DFT results

We ran r²SCAN+rVV10 on HgSe (Pmmn) and found that its DOS at the Fermi level is 0.001 per eV per atom.
We ran r2SCAN meta-GGA on F₂O₃TeZn₂ (Pnma) and found that its electron effective mass along the a axis is 0.97 m0, its electron effective mass along b is 2.5 m0 and its effective mass of electrons along the crystallographic c axis is 3.7 m0.
We ran r²SCAN+U on Cr₂La₂O₉RaTi (Cmmm) and found that its calculated Eg^dir is 2.28 eV and its calculated band-gap energy (incl. SOC) is 2.28 eV.
When Ba₂In₁₇ (R3̄m) is calculated with r2SCAN meta-GGA, the ΔHf is -0.20 eV per atom.
When Al₈La₃Y (P3m1) is calculated with r2SCAN meta-GGA, the La 5d partial density of states at the Fermi level per eV per La atom is 0.91, the La 4f partial density of states at the Fermi level per eV per La atom is 0.11, the Y 4d partial density of states at the Fermi level per eV per Y atom is 1.05 and the Al 3p partial density of states at the Fermi level per eV per Al atom is 0.35.
We ran r2SCAN meta-GGA on Ac₂H₄S₂Sr (I4/mmm) and found that its EFG Vzz (Sr) is -0.144 ×10²¹ V/m², its EFG asymmetry parameter η at the Sr site is 0.00, its absolute value of the nuclear quadrupole coupling constant of strontium is 1.06 MHz, its highest NQR transition frequency for Sr is 0.177 MHz, its EFG Vzz (Ac) is 9.65 ×10²¹ V/m² and its EFG asymmetry parameter η at the Ac site is 0.00.
We ran r²SCAN+rVV10 on Rb₂S₃Zr (Cmcm) and found that its m*_DOS (electrons) is 1.4 m0, its CB effective density of states at room temperature is 4.1e+19 per cm³, its energy offset of the second conduction band from the first is 0.97 eV, its mh* is 0.83 m0, its hole DOS mass mdh is 1.7 m0 and its VB effective density of states at room temperature is 5.8e+19 per cm³.
We ran r2SCAN meta-GGA on F₈LuNaZn₂ (I422) and found that its ΔHf is -3.22 eV per atom.
We ran r2SCAN meta-GGA on CeNaP₂S₆ (P1̄) and found that its onset of opposite-spin states below the top of the valence band is 1.16 eV and its spin splitting between the conduction band edges is 0.73 eV.
When Bi₆Ca₅Cl₁₂O₈ (Immm) is calculated with r2SCAN meta-GGA, the average QTAIM charge of Ca is 1.61 e, the average QTAIM charge of Bi is 1.92 e, the average QTAIM charge of O is -1.27 e and the average QTAIM charge of Cl is -0.79 e.
When Mg₂PSe (Cm) is calculated with HSE06 hybrid DFT, the calculated band gap is 1.87 eV.
When ClSeSm (Pmmn) is calculated with r²SCAN+rVV10, the first-neighbor distance r(Sm–Cl) is 2.73 Å and the first-neighbor distance r(Sm–Se) is 2.88 Å.